Computed values

Pb2WO5 (space group C2/m), holes by r²SCAN with spin–orbit coupling → Seebeck coefficient at 600 K (doping 1e+18 per cm³) 698 μV/K, Seebeck coefficient at 600 K (doping 1e+19 per cm³) 499 μV/K, Seebeck coefficient at 600 K (doping 1e+20 per cm³) 301 μV/K, Seebeck coefficient at 600 K (doping 1e+21 per cm³) 103 μV/K